compound & symmetry & case & functional & remark & surface energy γ [J/m²] \\
\hline
Ba6NiSr8 (0001) & R-3 & 13.9 Å film & hybrid DFT (HSE06) & doubtful: it includes the strain energy of another functional's geometry & 0.3 \\
Ru4ScZr3 (10-10) & R-3m & 5.3 Å film & DFT (r2SCAN) & - & 2.4 \\
AlCoCu (100) & P2_1/m & 11.5 Å film & HSE03 & doubtful: it includes the strain energy of another functional's geometry & 1.7 \\
Al4Co5Ti (101) & P4/mmm & 5.6 Å film & MACE-MPA-0 (machine-learned potential) & - & 2.5 \\
Br3FrRb2 (10-10) & P-3m1 & 8.6 Å film & DFT-PBEsol & - & 0.3 \\
CHf2NZr2 (100) & Cmmm & 7.5 Å film & GAM & doubtful: it includes the strain energy of another functional's geometry & 2.3 \\
Cu2AsCl & P3m1 & (11-20) surface, 8.3 Å film & BLYP & doubtful: it includes the strain energy of another functional's geometry & -0.1 \\
BaPd2Sr2 (100) & Cmc2_1 & 8.9 Å film & hybrid DFT (HSE06) & doubtful: it includes the strain energy of another functional's geometry & 0.5 \\
PdNiSb & F-43m & (110) surface, 6.2 Å film & hybrid DFT (HSE06) & doubtful: it includes the strain energy of another functional's geometry & 1.1 \\
Ca2PdPt (110) & Fm-3m & 7.3 Å film & BEEF-vdW & doubtful: it includes the strain energy of another functional's geometry & 0.8 \\
PdCuAl2 & Fm-3m & (110) surface, 10.6 Å film & EAM (force field) & - & 1.2 \\
MgO4Os (010) & Cmmm & 6.5 Å film & hybrid DFT (HSE06) & doubtful: it includes the strain energy of another functional's geometry & 0.7 \\
GaRh3 (111) & Pm-3m & 10.9 Å film & r²SCAN+SOC & - & 1.7 \\
Sn2SrTe3 (010) & C2/m & 20.5 Å film & WC & doubtful: it includes the strain energy of another functional's geometry & 0.5 \\
Mo3Ta (110) & Fm-3m & 6.7 Å film & DFT (r2SCAN) & - & 3.1 \\
Al3La3Si2Zn (10-10) & P-62m & 6.2 Å film & HISS & doubtful: it includes the strain energy of another functional's geometry & 1.1 \\
CdHg4SeTe4 (010) & Imm2 & 9.1 Å film & hybrid DFT (HSE06) & doubtful: it includes the strain energy of another functional's geometry & 0.1 \\
O4SnV (110) & I4_1md & 6.9 Å film & DFT (LDA) & doubtful: it includes the strain energy of another functional's geometry & 1.1 \\
Pb5Se4Te & I4/mmm & (110) surface, 12.4 Å film & hybrid DFT (HSE06) & - & 0.1 \\
Sr2IrAuIn4 & Amm2 & (010) surface, 6.7 Å film & DFT (r2SCAN) & - & 0.9 \\
AuPt2 (110) & I4/mmm & 7.9 Å film & hybrid DFT (HSE06) & doubtful: it includes the strain energy of another functional's geometry & 1.6 \\
BaCuSe3Y (010) & P2_1/m & 6.1 Å film & vdW-DF-C09 & doubtful: it includes the strain energy of another functional's geometry & 1.0 \\
V2W7 (10-10) & P-3m1 & 11.4 Å film & hybrid DFT (HSE06) & doubtful: it includes the strain energy of another functional's geometry & 3.9 \\
YSc8 & I4/mmm & (110) surface, 6.9 Å film & MS1 & doubtful: it includes the strain energy of another functional's geometry & 1.2 \\
D1a Ni4W (101) & - & 11.9 Å film & hybrid DFT (HSE06) & doubtful: it includes the strain energy of another functional's geometry & 2.9 \\
C3Ta2W (001) & I4/mmm & 13.2 Å film & PET-OMAD-S (machine-learned potential) & - & 1.4 \\
N3ScY2 (010) & Immm & 9.5 Å film & DFT (r2SCAN) & - & 1.1 \\
MgNi5P2 (010) & Immm & 15.9 Å film & DFT (r2SCAN) & - & 1.8 \\
FeMn4Ni4Pt (110) & P4/m & 14.1 Å film & hybrid DFT (HSE06) & doubtful: it includes the strain energy of another functional's geometry & 1.8 \\
Ag2CrF8Ga (010) & Cmmm & 7.6 Å film & r²SCAN+rVV10 & doubtful: it includes the strain energy of another functional's geometry & 0.2 \\
Ti5Te4 & I4/m & (101) surface, 13.8 Å film & hybrid DFT (HSE06) & doubtful: it includes the strain energy of another functional's geometry & 1.1 \\
CuMo5Nb6 (001) & Immm & 13.5 Å film & PET-OMat-S (machine-learned potential) & - & 2.6 \\